Calculated properties

Task: estimate the DFT-r2SCAN result for the (11-20) CuInO3 surface (space group R3m) (10.2 Å thick film).
Answer: average distance from each atom to its closest neighbor 1.897 angstrom, distance between the top and bottom atomic planes of the slab 8.679 angstrom and smallest interatomic separation 1.810 angstrom

Q: What does rev-vdW-DF2 give for a sheet of PuOI (space group P4/nmm) (1 layer)?
A: The average distance from each atom to its closest neighbor is 2.657 angstrom, the thickness d from the bottommost to the topmost atom is 6.045 angstrom and the a is 3.972 angstrom.

Task: estimate the DFT-PBEsol result for a (100) film of YNi2Sb2 (about 9 Å thick (on the ordered crystal's own axes), with Fe for the outermost Ni).
Answer: average distance from each atom to its closest neighbor 2.566 angstrom, thickness d from the bottommost to the topmost atom 7.433 angstrom and first-neighbor distance from a substitutional site to the film's host atoms 2.486 angstrom

Task: estimate the DFT-r2SCAN result for the (1 0 0) RuNiGeSi surface (space group P2_1) (13.9 Å thick film).
Answer: average distance from each atom to its closest neighbor 2.356 angstrom, distance between the top and bottom atomic planes of the slab 13.04 angstrom and smallest interatomic separation 2.282 angstrom